{"compound": "TiS2", "space_group": "P-3m1, No. 164", "system": "atomically thin sheet, 4 layers", "method": "DFT (LDA)", "density of states within about 0.2 eV of the Fermi level [states/eV per atom]": 0.201}
{"compound": "ZnSiSb2(11-20) surface", "space_group": "P3m1, No. 156", "system": "6.5 Å film", "method": "DFT-PBE", "density of states within about 0.2 eV of the Fermi level [states/eV per atom]": 0.588}
{"compound": "RuNiGe2(110) surface", "space_group": "P4/mmm, No. 123", "system": "4.3 Å film", "method": "DFT-PBEsol", "density of states within about 0.2 eV of the Fermi level [states/eV per atom]": 0.634}
{"compound": "Ni3Zn2Sn2(001) surface", "space_group": "C2/m, No. 12", "system": "14.1 Å film", "method": "DFT-PBEsol", "density of states within about 0.2 eV of the Fermi level [states/eV per atom]": 0.475}
{"compound": "Ta2NbN3(10-10) surface", "space_group": "P-62c, No. 190", "system": "9.1 Å film", "method": "DFT-PBE", "density of states within about 0.2 eV of the Fermi level [states/eV per atom]": 0.474}
{"compound": "PdNi", "space_group": "P-6m2, No. 187", "method": "DFT-PBEsol", "density of states within about 0.2 eV of the Fermi level [states/eV per atom]": 1.946, "mean Fermi velocity [10⁵ m/s]": 2.166, "spin polarisation near the Fermi level [%]": -81.63, "shear modulus (Hill average) [GPa]": 64.36, "Young's modulus (Hill average) [GPa]": 174.9, "elastic constant C11 [GPa]": 297.6}
{"compound": "PdTiMoS6", "space_group": "Cm, No. 8", "system": "atomically thin sheet, 2 layers", "method": "PBE+D3(BJ)", "density of states within about 0.2 eV of the Fermi level [states/eV per atom]": 0.230}
{"compound": "YPb3(111) surface", "space_group": "Pm-3m, No. 221", "system": "8.5 Å film", "method": "DFT (LDA)", "remark": "doubtful", "density of states within about 0.2 eV of the Fermi level [states/eV per atom]": 0.451}